{"formula": "YI3 (yttrium iodide)", "case": "neutral missing Y atom (v_Y) in a sheet, supercell of 32 atoms", "xc": "DFT (LDA)", "remark": "doubtful", "total magnetic moment per cell [μB]": 0.479, "max. atomic spin moment ms [μB]": 0.127}
{"formula": "YRu2GeSi(100) surface", "sg": "No. 107", "case": "6.2 Å thick film", "xc": "hybrid DFT (HSE06)", "computed E_gap [eV]": 0.00}